According to DFT-PBE, the point defect Si_{Al} (next to 6 Al and 6 Ta) in AlC₂HfTa₂ in P6̄m2 (sublattice concentration 1/6) has a DOS near EF (about ±0.4 eV) of 0.367 states/eV per atom. According to DFT-r2SCAN, the point defect Sn_{Ga} (site 1 of 2) in Bi₃Ga₂In in P3m1 (12.5% Sn doping) has a DOS near EF (about ±0.4 eV) of 0.154 states/eV per atom. According to DFT-r2SCAN, the (111) surface of CaCl2 in Fm-3m (7.6 Å film) has an electron affinity (EA) of 1.77 eV. At the PET-OMat-S+D3(BJ) (machine-learned potential) level, Br₂CsI₂K₂Rb in I4̄m2 shows an incompressibility of 12 GPa. At the MACE-MPA-0 (machine-learned potential) level, C₂HfSi₂Zr₃ in Pm shows a Debye temperature from elastic constants of 450.3 K. According to PET-OMat-S (machine-learned potential), the point defect V_{Ni}× in Fe₂Ni in I4/mmm (Fe-rich chemical potentials, 27 atoms per supercell, biaxial ε∥ = -0.5% in (001)) has an E_form of 1.87 eV. According to WC, a neutral S vacancy (site 1 of 3) in a sheet of Bi2Sb2SeS3Te2 (20-atom cell) (remark: doubtful) has an electron affinity (EA) of 4.52 eV. According to DFT-HSE06, a neutral Ti-on-Hf antisite in a sheet of Hf3TiSe8 (36-atom cell) has an E_vac − E_VBM of 5.93 eV. At the LAK level, the point defect B_{Ge} (site 2 of 2) in GeO₂ in Cmmm (25% B-doped, under +0.75% (110) epitaxial strain) shows a net spin magnetisation per cell of 1 μB and a highest spin magnetic moment among all atomic sites of 0.376 μB. According to WC, a (001)-oriented surface of Al₉Nb₂Ta in Immm (film thickness 11.5 Å) has a DOS near EF (about ±0.2 eV) of 0.425 states/eV per atom. According to DFT-PBEsol, a (001)-oriented surface of HfO₄Ti in P2/c (film thickness 5.0 Å) has an E_vac − E_VBM of 6.06 eV. At the optB86b-vdW level, the (010) surface of Mg2SnS3 in Immm (11.0 Å film) shows a calculated minimum vertical band gap of 1.986 eV.